First-principles data

compound	symmetry	case	experiment	theory	result
tetragonal Al2SSe2	I41md, no. 109	at 2 GPa	-	DFT-HSE06	lattice parameter a 6.864 Å; length of lattice vector c 10.92 Å; calculated density 3.149 g/cm³; mean nearest-neighbour distance 2.273 Å
tetragonal SrPd2Si2	P4/nmm, no. 129	shear strain of +2.25% between the [001] and [110] directions	-	DFT-HSE06	mean density of states in a window of roughly ±0.2 eV centred on EF 0.365 states/eV per atom
U3RuRh2Sn3	P-6	+0.5% biaxial strain in the (0001) plane	-	DFT-PBEsol	εzz (z normal to the (0001) plane) -0.576 %
hexagonal ZnTe	P6422, no. 181	under biaxial strain of -3% in the (10-10) plane, other dimensions fixed	unstrained ZnTe (cubic (Td), F-43m): electron mass = 0.12 m_e (single crystal)	DFT-PBEsol	CBM effective mass 0.07 m_e
triclinic C12H16NiO2S8	P-1, no. 2	at 2 GPa	-	HSE06+D3(BJ)	lowest zone-centre optic mode frequency (negative when imaginary) 60.33 1/cm
orthorhombic KTlCdSnS4	I222, no. 23	-	-	DFT-HSE06	ΔEf -0.71 eV atom⁻¹
Ga2AlB2N5	R3m	at 6 GPa	-	DFT-PBEsol	mean atomic volume 8.8 Å3/atom
In2Ga2AsSb3	P4mm	-	-	DFT-r2SCAN	mean density of states in a window of roughly ±0.2 eV centred on EF 0.564 states/eV per atom
trigonal ordered In0.5Sc0.5BN2	P3m1, no. 156	at the lattice parameters of InAlB2N4	-	DFT-HSE06	calculated minimum vertical band gap 2.732 eV; median optical transition energy E_med 9.071 eV
monoclinic ordered SrZnIn0.5Ga2.5	C2, no. 5	-	-	PET-OMat-S (machine-learned potential)	ΔEf -0.37 eV atom⁻¹
trigonal HfPt2S2Se4	P3m1, no. 156	(0001) plane strained biaxially by -2.4%	-	rev-vdW-DF2	energy relative to the unstrained structure 12.47 meV atom⁻¹; average in-plane normal stress (+ tensile, − compressive) -3.855 GPa
hexagonal TaW3Se8	P-6m2, no. 187	(0001) plane strained biaxially by +1.6%	-	r2SCAN+rVV10	mean atomic volume 21.7 Å3/atom